Formula & Symmetry & Case & Method & Remark & Result \\
\hline
Ga7AlS8 & P3m1 & +0.5% uniaxial strain along [11-20] & DFT-LDA & - & theoretical VBM–CBM gap 1.26 eV \\
Au2 La1 Si2 & I4/mmm, No. 139 & - & r²SCAN+SOC & - & ΔH$_f$ -0.72 eV per atom \\
Cu2 W3 & I4/mmm, No. 139 & - & r2SCAN meta-GGA & - & ρ 15.78 g/cm3; mean distance to the closest neighbouring atom 2.627 Å; lattice constant a 3.164 Å; c 14.28 Å; average distance from the W site to the atoms in its nearest-neighbour shell 2.816 Å \\
C2 Ca1 N2 S1 Se1 & P$\bar{1}$, No. 2 & - & BLYP & doubtful: it includes the strain energy of another functional's geometry & enthalpy of mixing ΔH$_{mix}$ from the C2/c end members CaC$_2$N$_2$S$_2$ and CaC$_2$N$_2$Se$_2$ -1.652 meV per atom \\
KLaS2 & P63/mmc & - & DFT (PBEsol) & - & wavenumber of the lowest-lying optical phonon at the Brillouin zone centre (negative if imaginary) 37.01 1/cm; mean electronic dielectric constant ε$_∞$ 4.862; zero-frequency electronic refractive index (directional average) 2.205; birefringence Δn (n$_e$ − n$_o$) -0.296 \\
Pd1 Pt1 Ti4 & P4/mmm, No. 123 & - & r2SCAN meta-GGA & without LO-TO splitting & highest Γ-point phonon frequency 323 1/cm \\
H3 Nb2 Ta1 Te6 & Cm, No. 8 & - & r²SCAN+D3(BJ) & doubtful & effective mass of electrons 0.45 m_e \\
Mn3 Pd1 & Pm$\bar{3}$m, No. 221 & - & rMS-RPBEl & - & magnetization M 0.82 μB per atom \\